DFT results

[HSE06] ZrTe5 (space group Cmcm) (remark: doubtful: it includes the strain energy of another functional's geometry): formation energy = -0.6 eV per atom
[HSE06] Ti6AlGa2N3 (space group C2/c) (remark: doubtful: it includes the strain energy of another functional's geometry): formation energy = -1.2 eV per atom
[MACE-MPA-0 (machine-learned potential)] Zr5Se4 (space group I4/m): formation energy = -1.2 eV per atom
[r2SCAN] InSiTe3 (space group C2/m) (remark: doubtful: it includes the strain energy of another functional's geometry): formation energy = -0.3 eV per atom
[HSE06] PbSiAs2 (space group I-42d) (remark: doubtful: it includes the strain energy of another functional's geometry): formation energy = 0.0 eV per atom
[PBEsol] MgAgCl3 (space group R-3): formation energy = -1.3 eV per atom
[AM05] cementite-type Ni3C (remark: doubtful: it includes the strain energy of another functional's geometry): formation energy = 0.0 eV per atom [experiment: Ni3C (R-3c): formation enthalpy 38 kJ/mol (298 K)]
[PET-OMAD-S (machine-learned potential)] Mg2Pb3S4Se (space group Imm2): formation energy = -0.7 eV per atom
[PET-OMat-S (machine-learned potential)] BaRuN3 (space group Pmc2_1): formation energy = -0.3 eV per atom
[PBEsol] Sr2In6Ga (space group P-3m1): formation energy = -0.3 eV per atom
[SevenNet-l3i5 (machine-learned potential)] Fe2Rh4InGa (space group P4/mmm): formation energy = -0.4 eV per atom
[PBEsol] In5N3As2 (space group C2): formation energy = 0.0 eV per atom
[rSCAN] Ni3Al (space group Cmmm) (remark: doubtful: it includes the strain energy of another functional's geometry): formation energy = -0.3 eV per atom [experiment: Ni3Al (L1_2, Pm-3m): formation enthalpy -36.6 kcal/mol]
[SG4] Al2SnN (space group P6_3/mmc): formation energy = -0.3 eV per atom
[r2SCAN+SOC] Sc6Zn4CdSi (space group Cmmm) (remark: doubtful: it includes the strain energy of another functional's geometry): formation energy = -0.5 eV per atom
[PBEsol] Fe2PtAu3Ir2 (space group Pmmm): formation energy = 0.2 eV per atom
[PET-OMat-S (machine-learned potential)] Y2PdMn3In4 (space group P-4m2): formation energy = -0.1 eV per atom
[AM05] CaSc2Pt3 (space group P4/mmm) (remark: doubtful: it includes the strain energy of another functional's geometry): formation energy = -1.1 eV per atom
[r2SCAN+D3(BJ)] C4H9As7 (space group P2_1/m): formation energy = 0.3 eV per atom
[PET-OMat-S+D3(BJ) (machine-learned potential)] LiGaS2 (space group I-42d): formation energy = -1.1 eV per atom
[r2SCAN-L] AgAu (space group Pmma): formation energy = -0.1 eV per atom [experiment: Ag0.5Au0.5 (alloy, Fm-3m): formation enthalpy -0.95 kcal/mol (solid solution)]
[PBEsol] Ca2NiSi3 (space group P-62m): formation energy = -0.5 eV per atom
[vdW-DF] K2Rb2TeSe (space group Imma) (remark: doubtful: it includes the strain energy of another functional's geometry): formation energy = -1.2 eV per atom
[r2SCAN] In2ScAl5N8 (space group Cm): formation energy = -1.2 eV per atom